formula  space group  system  functional  remark  result
Al$_{4}$Ca  I4/mmm  calcium vacancy  r²SCAN  -  relaxation volume (180-site supercell) -2.9 Å³; distance from the vacant site to the nearest Al atom 3.26 Å
a free-standing (112) film of 6 cation layers cut from anatase (I41/amd) TiO2  -  with 3 HF taken up on each face per 29 Å² cell  PBEsol on r2SCAN+rVV10 geometries  not checked against measurements  surface energy (mean of both faces, relative to the crystal and free HF at 0 K) -1.04 J/m2; energy change from the bare film (per HF taken up, negative if favorable) -1.163 eV
La-doped wurtzite Ga$_{0.75}$Sc$_{0.25}$N with La on 16.7% of cation sites  -  stress-free, one quasi-random Ga28Sc12La8N48 cell, uniform polarization reversal through the layered hexagonal structure  HSE06 on r2SCAN+rVV10 geometries  not checked against measurements  switching barrier 219.3 meV per formula unit
boron-doped amorphous silica (4 B per 15 Si, Si$_{30}$B$_{8}$O$_{72}$ supercell)  -  reaction Si-O + H2O → Si-OH + H-O of one molecule with one Si-O bond, at one 1.63 Å bond picked as typical, with the attacked Si bonded to 4 O, and the leaving O to 2 Si at an angle of 140° to the bond  PBE0-D3(BJ) on r2SCAN+rVV10 geometries  barely checked against measurements; the glass is a bond-switching model; probably about 0.2 eV too low, to judge by coupled cluster on molecules  transition-state energy (relative to the free gas and the empty glass) 1.37 eV; activation barrier (from the molecule's lowest state beside the bond) 1.79 eV
amorphous Al$_{2}$O$_{3}$ with 7.2 OH per 100 Å² of surface  -  reaction O-H* + EtI → O-C2H5* + HI (EtI = iodoethane), 1.11 nm² cell, gas at 10 Pa  transition-state theory on optB88-vdW//r2SCAN+rVV10  r2SCAN+rVV10 missed its lab check on sticking probabilities; one patch of a glass that a learned potential made; other bonds change too; the slab has a lower form  Arrhenius activation energy of the reaction from the adsorbed state (250 °C) 0.78 eV; log10 of the rate constant of the reaction from the adsorbed state in s⁻¹ (250 °C) 4.5; log10 of the reverse rate constant in s⁻¹ (250 °C) 11.9; log10 of the reaction probability per collision (250 °C) -5.7
ionizing collision of an electron with a free TaCl$_{4}$Br molecule producing TaCl$_{3}$Br + Cl⁺ + 2e  -  -  PBE0-D3(BJ)//ωB97X-D3(BJ)  not checked against measurements  thermochemical threshold energy at 0 K 16.59 eV
gas-phase dissociation Hf(O)H2⁺ (rearranged) → Hf(O)H⁺ (rearranged) + H  -  -  ωB97M-V//ωB97X-D3(BJ)  not checked against measurements  dissociation energy at 0 K 3.04 eV
amorphous InGaZnO4 (cooled at 270 K/ps)  -  Zn atom (bonded to 5 O at 1.95 to 2.29 Å), defect-free, quenched sample 3  HSE06 on r2SCAN geometries  such values missed their lab check; a learned potential made the glass; the sign means little, as η is near 1  quadrupole coupling C_Q of ⁶⁷Zn -22.2 MHz
Ag  Fm-3m  in shear on (001) along [100], other stresses relaxed  PBEsol  the same calculation in r2SCAN missed its lab check  ideal shear strength (first peak of the true stress) 3.67 GPa
HfO$_{2}$  Pca2$_{1}$  oxygen divacancy, charge -1, spin 1/2, on the O site with 4 Hf at a mean 2.18 Å and the O site with 4 Hf at a mean 2.18 Å, about C1 symmetry, nucleus: Hf with 7 O at 2.03 to 2.26 Å, 3.48 Å from the atom with the most spin  DD-PBE0 on HSE06 geometries  hardly checked against measurements for such a metal; this charge is never the stable one; the electron may be partly the host's own; the orbital term is left out, and may be large; the isotropic part lacks core polarization  isotropic ¹⁷⁷Hf hyperfine coupling a 12.3 MHz; axial ¹⁷⁷Hf hyperfine coupling b (A∥ = a + 2b) -0.42 MHz
otherwise hydrogen-covered (110) surface of silicon  -  reaction SiH2CH3* + H* → SiH2* + CH4(g) (elimination from an adsorbed fragment; the group's CH3 leaves with the other site's H) at two bonded surface atoms (Si-SiH2CH3 and Si-H), 1.25 nm² cell  RPBE//r2SCAN+rVV10  not checked against measurements  reaction energy (to the separated products, at the best site found) 1.02 eV
TaN  P$\bar{6}$m2  silicon diffusion by exchange with a vacancy, on Ta's site, paired with a vacancy of Ta, rich limits set by the pure elements or spontaneous vacancies, ignoring other compounds  PBEsol on r2SCAN geometries  the same calculation in r2SCAN missed its lab check; a structure wasn't relaxed in its final electronic state; diffusion in real samples may be far faster  activation energy of diffusion with equilibrium vacancies (Ta-rich) 6.44 eV; activation energy of diffusion with equilibrium vacancies (N-rich) 3.77 eV
CH3F adsorbed on Ir(111)  -  -  detailed balance with unit sticking on optB88-vdW//rev-vdW-DF2  the same calculation in rev-vdW-DF2 missed its lab check on binding energies  log10 of the desorption rate constant in s⁻¹ (200 °C) 11.7; log10 of the desorption rate constant in s⁻¹ (300 °C) 12.1; log10 of the desorption rate constant in s⁻¹ (400 °C) 12.2
gas-phase reaction Rh(dmap)3 + H2 → RhH(dmap)2 + Hdmap  -  dmap: 1-dimethylamino-2-propoxo  transition-state theory on PBE0-D3(BJ)  not checked against measurements; oxidative addition wasn't searched  log10 of the rate per molecule in s⁻¹ under 100 Pa of the co-reactant (200 °C) -1.8; log10 of the rate per molecule in s⁻¹ under 100 Pa of the co-reactant (300 °C) -0.7; log10 of the rate per molecule in s⁻¹ under 100 Pa of the co-reactant (400 °C) 0.0
the reaction C2H6* → 2 CH3* on Si-terminated PtSi(011) (axes b < a < c)  -  -  rev-vdW-DF2  this method missed its lab check  activation barrier from the adsorbed reactant 1.92 eV; energy of the transition state relative to the gas-phase reactant 1.69 eV
wurtzite Al0.75Sc0.25N with Y on 8.33% of the cation sites  -  (0001) film at -2% biaxial strain, one quasi-random Al32Sc12Y4N48 cell, lowest unconstrained path found for polarization reversal in 48 formula units  r2SCAN+rVV10  -  volume per cation site (at the transition state) 23.57 Å³; c/a ratio (at the transition state) 1.634; calculated band gap (at the transition state) 3.45 eV
transfer of one hydrogen atom from adsorbed Mo(NH$_{3}$)(PF$_{3}$) to the Mo/N-terminated β-Mo$_{2}$N(001) surface to leave adsorbed Mo(NH$_{2}$)(PF$_{3}$)  -  -  rev-vdW-DF2  -  N-H distance in the transition state (breaking bond) 1.39 Å; magnitude of the transition state's imaginary frequency (rigid slab) 1190 cm-1; net Bader charge on the adsorbate in the transition state -0.32 e; zero-point correction to the forward barrier -0.18 eV
a-In–Ga–Zn–O with cation ratio In:Ga:Zn = 1:2:1  -  Zn atom (bonded to 5 O; to 4 O without the defect; 3.38 Å from the defect) at interstitial H (charge -1; as H on metal; nearest metals Ga at 1.7 Å, In at 2.1 Å, In at 2.4 Å, Zn at 2.8 Å and In at 3.0 Å)  HSE06 on r2SCAN geometries  such values missed their lab check; a learned potential made the glass; usually not the lowest form at this charge; includes a lasting rearrangement of the glass; the sign means little, as η is near 1  quadrupole coupling C_Q of ⁶⁷Zn 24.7 MHz
all-amorphous Al$_{2}$O$_{3}$-on-SiO$_{2}$ stack  -  O atom (bonded to 1 Si at 1.60 Å and 1 Al at 1.71 Å with an angle of 119°; 3.6 Å from the defect's centre; 1.1 Å into the amorphous SiO2 from the interface) at interstitial H (charge -1; 1.5 Å into the amorphous Al2O3 from the interface) in a stack  HSE06 ΔSCF  atoms' shifts narrowly missed their lab check; one small model of the interface; includes this model's interface dipole  core-level O 1s binding-energy shift (relative to the mean line inside the amorphous Al2O3 without the defect) -0.67 eV
O vacancy near the interface of nitrided SiO2 on Si(001)  -  0.2 Å into the amorphous SiO2 from interface 1, total charge 0, reaction: Si-Si + H2 → Si-H + H-Si  r2SCAN+rVV10  one path at one site in one model; an end point may not be fully relaxed; not checked against measurements  energy of the initial state relative to the neutral site alone and H2 in the gas 0.52 eV; energy of the transition state relative to the neutral site alone and H2 in the gas 1.98 eV; energy of the final state relative to the neutral site alone and H2 in the gas 0.21 eV
gas-phase [SiCl(CH$_{3}$)$_{3}$···SiF(OH)(OSiH$_{3}$)$_{2}$]‡ transition state en route to Si(CH$_{3}$)$_{3}$(OSiF(OSiH$_{3}$)$_{2}$) + HCl  -  singlet path; second reactant: a molecular model of a silanol beside a fluoride; surface modeled: silica  ωB97X-D3(BJ)  -  Si-Cl distance (breaking bond) 2.37 Å; Si-Cl Mayer bond order (breaking bond) 0.71; H-O distance (breaking bond) 0.99 Å; H-O Mayer bond order (breaking bond) 0.80; Si-O distance (forming bond) 2.05 Å; Si-O Mayer bond order (forming bond) 0.47
gas-phase reaction AuMe(PMe3) → AuMe + PMe3  -  -  CCSD(T)//PBE0-D3(BJ)  -  bond dissociation enthalpy at 298 K 185.8 kJ/mol
H–Ti pair (neutral atoms, isolated)  -  lowest electronic state found, head-on collision, by centre-of-mass energy  scalar-relativistic MP2  not checked against measurements  distance of closest approach (at 1000 eV) 0.1412 Å; distance of closest approach (at 3000 eV) 0.0678 Å
Al-substituted anatase TiO$_{2}$ with 2 Al on the Ti sublattice and 1 vacancy on the O sublattice per 8 f.u.  -  lowest arrangement found, (101) film at 0% biaxial strain, space group P-1, the ideal anatase cell's axes, single domain at 0 K and fixed strain  r2SCAN+rVV10 with PBEsol's Born charges and ε∞  this method missed its lab check; the anatase cell is partly reconstructed; for one orientation of the dopants  permittivity between fields of ±1 MV/cm (normal to the film) 15.3; polarization induced by 1 MV/cm (normal to the film) 1.27 μC/cm²; energy density stored at 1 MV/cm (normal to the film) 0.64 J/cm³